## gas-phase reaction TiBr4 + SiH4 → TiHBr3 + SiH3Br
transition-state theory on ωB97M-V//PBE0-D3(BJ) results
remark: not checked against measurements
log10 of the rate per molecule in s⁻¹ under 100 Pa of the co-reactant (200 °C): -10.2
log10 of the rate per molecule in s⁻¹ under 100 Pa of the co-reactant (300 °C): -7.8
log10 of the rate per molecule in s⁻¹ under 100 Pa of the co-reactant (400 °C): -6.1

## gas-phase reaction WOBr4 + SiH4 → W(O)HBr3 + SiH3Br
transition-state theory on ωB97M-V//PBE0-D3(BJ) results
remark: not checked against measurements
log10 of the rate per molecule in s⁻¹ under 100 Pa of the co-reactant (200 °C): -5.4
log10 of the rate per molecule in s⁻¹ under 100 Pa of the co-reactant (300 °C): -4.0
log10 of the rate per molecule in s⁻¹ under 100 Pa of the co-reactant (400 °C): -3.0